First-principles data

Hf3Sc2N4 [P-3m1, trigonal], (10-11) surface, 10.8 Å thick film by HSE12s → calculated energy band gap 0.0 eV
SnCl2 (stannous chloride) [C2/m, monoclinic] by HSE12 → calculated energy band gap 3.0 eV [measured: SnCl2 (Pnma): band gap 3.9 eV]
ordered Rb0.5K0.5C [Pnma, orthorhombic], (010) surface, 8.6 Å thick film by HISS → calculated energy band gap 4.1 eV
In3Y4Mg [I4/mmm, tetragonal], (100) surface, 10.5 Å thick film by r2SCAN → calculated energy band gap 0.0 eV
Pt5Fe [P-62m, hexagonal] by HSE06 → calculated energy band gap 0.0 eV
Ag3AuBa3, (100)-oriented film, slab thickness of about 11 Å, indexed in the ordered cell, Ag atoms nearest the surface replaced with Zn by HSE06 → calculated energy band gap 0.0 eV
Cu21Si2Ge [Immm, orthorhombic] by WC → calculated energy band gap 0.0 eV
MoGeO2 [R-3m], (11-20) surface, 8.4 Å film by PBEsol → calculated energy band gap 0.0 eV
LaBrI2 [P2_1/m, monoclinic] by HSE06 → calculated energy band gap 3.5 eV
Ge6SiC [R3m], (11-20) surface, 7.6 Å film by rev-vdW-DF2 → calculated energy band gap 0.2 eV
V2TaN3 [R32, rhombohedral] by HSE06 → calculated energy band gap 0.0 eV
LaSnSbO6 [P312], (11-20) surface, 10.7 Å film by vdW-DF3-opt2 → calculated energy band gap 2.4 eV
Zn2YO6 [P-31m, trigonal] by PBEsol → calculated energy band gap 0.0 eV
Rb2LiCrBr6 [P-3m1], (10-10) surface, 18.9 Å film by r2SCAN+rVV10 → calculated energy band gap 2.1 eV
Ni7Nb2 [C2/m, monoclinic], (001) surface, 17.6 Å thick film by HSE06 → calculated energy band gap 0.0 eV
WTaN2 [P3m1, trigonal] by PBEsol → calculated energy band gap 0.0 eV